CaMg14Co [Pm] by r2SCAN meta-GGA → ⟨V_Bader⟩(Ca) 15.5 Å^3, ⟨V_Bader⟩(Mg) 21.5 Å^3, ⟨V_Bader⟩(Co) 45.9 Å^3